First-principles data

An isolated sheet of r-boron nitride (2 ML) was studied in vdW-DF-cx, where its cleavage energy equals 0.6 J/m2.
Within LAK, TiGeO4 (space group Cmmm) is found to have a theoretical smallest direct gap of 1.891 eV.
A (11-20) slab of PbSn (space group R-3m, no. 166) (film thickness 10.2 Å) was studied in MACE-MPA-0 (machine-learned potential), where its surface energy equals 0.3 J/m2.
O at the N position (ON) (site 1 of 3) in ordered Zr0.2Ti0.8N (space group Immm, no. 71) (doped with 20% oxygen) was studied in PBE, where its density of states within about 0.4 eV of the Fermi level equals 0.495 states/eV per atom.